Computed values

Q: What does hybrid DFT (HSE06) give for an O-vacancy center near the dielectric/semiconductor interface of HfO₂/SiO₂/s-Si₀.₇₅Ge₀.₂₅(001) (strained to Si) (0.9 Å inside the amorphous SiO₂ layer, measured from interface 1 with the upper (001) face of Si₀.₇₅Ge₀.₂₅) (remark: one site in one model; shallow levels aren't counted)?
A: The stable charge state q for EF anywhere in the Si₀.₇₅Ge₀.₂₅ band gap is 0.00 e.

Q: What does TASK give for interstitial Cu near the interface of SiO₂ on Si₀.₇₅Ge₀.₂₅(001) strained to Si (2.3 Å into the Si0.75Ge0.25 from interface 2, bonded to 1 Ge + 5 Si at charge +1) (remark: one site in one model; shallow levels aren't counted)?
A: The stable charge state q for EF anywhere in the Si₀.₇₅Ge₀.₂₅ band gap is 1 e.